Au1 Cu4 Y5 (P4/mmm) by DFT-r2SCAN -> atomic volume 21.3 Å^3/atom